First-principles data

| formula | system | functional | remark | E_pot relative to the resting slab plus the isolated projectile [eV] |
|---|---|---|---|---|
| Si(100)-(2×1), with one Cl on each dimer atom | one impact of a neutral 75 eV Ar atom, incident along the normal, aimed at a point 0.1 Å from the highest atom, which is Cl, on a line that passes 0.10 Å from Cl 1.9 Å above the top and 0.67 Å from Si at the top, slab at 0 K, at the moment of the greatest force on the projectile | r2SCAN+rVV10 on r2SCAN geometries | not checked against measurements; one trajectory, not a mean | 38.54 |
| MoS2 (monolayer) | one impact of a neutral 25 eV O atom, normal incidence, impact line 1.44 Å from one top S atom and 1.89 Å from another top S atom, slab at 0 K, at peak force on the projectile | r2SCAN+rVV10 on r2SCAN geometries | not checked against measurements; one trajectory, not a mean | 3.99 |